Simulation summary

| Formula | Symmetry | Case | Functional | Longest distance from F to its first shell of neighbours [Å] | Change in volume [%] |
|---|---|---|---|---|---|
| BF2 | P21/c | at 4 GPa | r2SCAN+D3(BJ) | 1.327 | -16.49 |